Simulation summary

1. Cu(111) [Fm-3m]/BaPdS2(010) [Cmcm] stack: r2SCAN+rVV10 smallest cross-interface atomic separation 2.33 Å, interface dipole Δ 1.89 eV
2. WN(10-10) [P-6m2]/TiO2(100) [P42/mnm] stack: r2SCAN+rVV10 smallest cross-interface atomic separation 2.06 Å, interface dipole Δ -0.324 eV